Calculated properties

formula	symmetry	case	functional	E_strain [meV atom⁻¹]	mean in-plane stress σ_∥ (positive = tensile) [GPa]
Cu2PS4	I-42m, tetragonal	+2.4% isotropic strain within the (001) plane	SevenNet-l3i5 (machine-learned potential)	1.739	0.620
C4NbSi2Ta	P3m1, trigonal	ε_biax = -4.5% in the (10-10) plane, all other strains zero	GGA-PBEsol	84.53	-27.18